DFT results

NZP-type SrZr4(PO4)6(10-14) surface, terminated by O over ZrO, from the bulk band edges; HSE06; electron affinity (EA) 2.0 eV
Bi2GeO5 in Cmc2_1, neutral vacancy on the bismuth sublattice (VBi), Bi-rich growth conditions; r2SCAN; formation energy before geometry optimization 8.91 eV; change in net magnetic moment 1 Bohr magnetons
Cd2ZnSe3 in Imm2, Se vacancy, site 2b at 0 0.5 0.72; DD-RSH-CAM; charge-state transition level (2+/0) referenced to the VBM 1.55 eV; charge-state transition level (2+/0) under the CBM 0.68 eV
Th3Si2 in P4/mbm, (100) surface, ending in half a plane of Th over Si; r2SCAN; isotropic part of the surface stress tensor (positive for tension) 1.4 N/m
SiO2, vacancy-mediated carbon diffusion on the oxygen sublattice, α-quartz, 2- charge state; r2SCAN (remark: The r2SCAN search in the smaller supercell gave a path whose top lies 0.4 eV above this path's highest saddle in that same cell; In r2SCAN a form with the empty site further from the guest, or the host further rearranged, lies up to 0.8 eV below the lowest compact form; The r2SCAN search in 72 sites also met a path whose top is at only about 4.2 eV; The lowest form's or the saddle's largest moves, in the smaller cell and then in HSE06, add up to over 0.8 Å, so HSE06's value is less sure; this method missed its lab check); migration energy along the [0 0 1] direction 4.44 eV
YIrIn5 in P4/mmm, (112) surface, ending in 2 In over YIrIn; r2SCAN; surface energy γ 0.9 J m-2
L21 Ni2MnGa(110) surface, terminated by Ni2MnGa over Ni2MnGa; r2SCAN; isotropic part of the surface stress tensor (positive for tension) 2.9 N/m
C6H6CuN8O4 in P21/c, (10-1) surface, ending in OH over N; r2SCAN+rVV10; local magnetic moment of the topmost Cu atoms 0.65 Bohr magnetons
ScVP(001) surface in P4/nmm, terminated by Sc over P; r2SCAN; isotropic part of the surface stress tensor (positive for tension) 0.4 N/m
Ta2PtS6(40-1) surface in C2/m, terminated by S over S, Ta, S and Pt; r2SCAN+rVV10; outward shift δz of outer S atoms with respect to mid-slab -0.65 angstrom
CaCuO2 in P4/mmm, O migration by the vacancy mechanism, charge: -2, path: the easiest that leads in all three directions; r2SCAN on a learned potential's paths; migration energy for three-dimensional diffusion 1.00 eV
zinc-blende ZnSe, titanium interstitial (Ti_i); r2SCAN with HSE06 band edges (remark: further charges may be stable); number of singly occupied orbitals in the +4 charge state 0.00; number of singly occupied orbitals in the +3 charge state 1; number of singly occupied orbitals in the +2 charge state 2; number of singly occupied orbitals in the +1 charge state 3
α-Al2O3, vacancy on the aluminum sublattice complexed with calcium incorporated on the aluminum sublattice (VAl–CaAl); r2SCAN (remark: Ca_Al–v_Al(0) can rearrange into a lower defect; Ca_Al–v_Al can rearrange into a lower defect; the host may rearrange around v_Al(+1); v_Al can rearrange into a lower defect); binding energy (> 0 is attractive) for Ca_Al¹⁻ + V_Al¹⁺ → (Ca_Al-V_Al)⁰ 1.31 eV
GeSi2As3 in C2/m, nitrogen incorporated on the arsenic sublattice (NAs), most favourable growth environment for this defect, position 4i, (x, y, z) = (0.33, 0, 0.33); r2SCAN+rVV10 with HSE06 band edges; charge-state 0 formation energy (E_F at the VB maximum) 1.80 eV
CaSc2O4 in Fd-3m, scandium self-interstitial (Sc_i); DD-RSH-CAM; charge-state transition level (3+/2+) referenced to the VBM 5.81 eV; charge-state transition level (3+/2+) under the CBM 1.57 eV
Ba3AlF9 in Pnma, titanium incorporated on the aluminum sublattice (TiAl); HSE06; charge-state transition level (1+/0) referenced to the VBM 4.40 eV; charge-state transition level (1+/0) under the CBM 4.55 eV; charge-state transition level (0/1-) referenced to the VBM 6.83 eV; charge-state transition level (0/1-) under the CBM 2.12 eV; charge-state transition level (1-/2-) referenced to the VBM 8.27 eV; charge-state transition level (1-/2-) under the CBM 0.68 eV
T′-La2CuO4(001) surface, terminated by a half-occupied layer of CuO2 over La; r2SCAN; local magnetic moment of the topmost Cu atoms 0.44 Bohr magnetons
zinc-blende CdTe, vacancy on the tellurium sublattice complexed with gallium incorporated on the cadmium sublattice (VTe–GaCd); HSE06 (remark: shallow levels aren't counted); most positive stable charge state 3 e; lowest stable charge state q_min -1 e
CuPt-ordered Ga2AsP, carbon incorporated on the phosphorus sublattice (CP); HSE06; charge-state transition level (0/1-) referenced to the VBM 0.04 eV; charge-state transition level (0/1-) under the CBM 1.81 eV
Ba2YGaTe5 in Cmc21, Mg on Y's site, in the growth that favours it most; r2SCAN+rVV10 with HSE06 band edges; formation energy ΔE_f with the Fermi level at the center of the bandgap 0.62 eV
MgCo2Si(001) surface in P4/mmm, terminated by Mg over Co; r2SCAN; work function φ 3.6 eV
NaI3O8 in P-4, lithium interstitial (Li_i), reservoirs: phases into which the host would decompose; r2SCAN with HSE06 band edges (remark: further charges may be stable); formation energy ΔE_f with the Fermi level at the center of the bandgap 1.28 eV
YScO3 in Ibca, vacancy on the yttrium sublattice (VY), 8d (0.25, 0.03, 0), at the defect's most favourable chemical potentials; r2SCAN with HSE06 band edges (remark: further charges may be stable); charge-state +2 formation energy (E_F at the VB maximum) 3.27 eV; charge-state +1 formation energy (E_F at the VB maximum) 4.23 eV; charge-state 0 formation energy (E_F at the VB maximum) 5.23 eV; charge-state -1 formation energy (E_F at the VB maximum) 6.92 eV; charge-state -2 formation energy (E_F at the VB maximum) 8.60 eV; charge-state -3 formation energy (E_F at the VB maximum) 10.56 eV
thortveitite-type Y2Si2O7, phosphorus incorporated on the silicon sublattice (PSi), Δμ at the growth limit of lowest defect ΔH_f; r2SCAN with HSE06 band edges; formation energy ΔE_f with the Fermi level at the center of the bandgap 0.15 eV